At the DFT (LDA) level, orthorhombic V₃Rh₂AlO₁₂ [No. 63] shows a formation enthalpy of -2.26 eV/atom.
At the r2SCAN+rVV10 level, rhombohedral AuKF₆ [No. 166] shows a formation enthalpy of -1.72 eV/atom.
At the DFT-r2SCAN level, tetragonal Ni₄Ce₃Si₄ [No. 139] shows a calculated VBM–CBM gap of 0.00 eV.
At the r2SCAN+rVV10 level, the hexagonal Ni₂ThH₂ (202̄1) surface [No. 191] (NSP calculation) shows a vacuum work function of 3.92 eV.
At the r2SCAN+rVV10 level, the hexagonal Ba₂Sb (101̄1) surface [No. 194] shows a surface energy per unit area of 0.48 J/m2.
According to DFT-HSE06, orthorhombic LuCs₃As₂ [No. 72] has a calculated VBM–CBM gap of 1.29 eV.
At the DFT code (PBE) level, Au-covered Ir(111) at a strain of +1% shows an εd of -3.70 eV, an energy of the most favorable exchange with the second layer of 1.49 eV, a height of OH above the scaling line of 0.12 eV and an ORR overpotential of 0.747 V.
At the DFT-PBE level, the C15 Pt₂La (110) surface shows a surface energy per unit area of 1.28 J/m2.
At the VASP (PBEsol with hybrid band edges) level, Cd-doped GaSe (10^16.5 cm⁻³) grown at 900 °C with an anion share of 1 shows a log₁₀ of the valence-band hole concentration in cm⁻³ of 15.14, an EA − EV of 0.177 eV and a supersaturation of the dopant of -0.523 eV.
At the DFT-r2SCAN level, tetragonal Sr₃BN₃ [No. 123] shows a volume of 17.6 A^3/atom.
At the DFT-r2SCAN level, ScBe3AlC3 [R3m] shows an elastic shear modulus of 168 GPa and a Young's modulus of 387 GPa.
According to DFT-PBE, the trigonal Ta₃CsSe₆ (0001) surface [No. 157] (remark: perhaps lowered by a distortion) has a surface energy per unit area of 0.19 J/m2.
According to VASP (LAK), the anion-first In₂PAs/AlGaSb₂ interface with AlGaSb₂ under −1% strain (remark: positive if it keeps its carrier in the second material) has a ΔEv of 0.557 eV and a conduction band offset (CBO) of -0.419 eV.
According to Quantum ESPRESSO (PBE, equivalent core), H3C–Si–O–Si–F dimers has a Si 2p core-level shift of the right atom of 2.06 eV.
According to r2SCAN+rVV10, tetragonal Zr₃PbSi₄O₁₆ [No. 122] has a mass per unit volume of 5.32 g/cc, an E_compound − E_competing phases of 24 meV per atom and a cohesive energy of the solid of 6.68 eV/atom.
At the the study of doping limits (r2SCAN+rVV10, against HSE06's band edges) level, rhombohedral Ba₁₁Te₃S₆F₄ [No. 166] shows a CBM energy minus n-type Fermi-level pinning energy of -1.18 eV.